Computed values

[DFT (r2SCAN)] Ti substituting for Si at the coincidence interface of tetragonal MoSi2(110) with Ti-terminated TiN(111), most open Si site substituted (one solute per 0.71 nm²), 4:9 commensurate cells, misorientation 0.1°, TiN strains 0.9% and 0.6% (remark: not checked against measurements; an idealized interface, with no sites tried inside the TiN): E_seg vs. substitutional solute in bulk MoSi2 (E_seg < 0: segregation favored) = -0.52 eV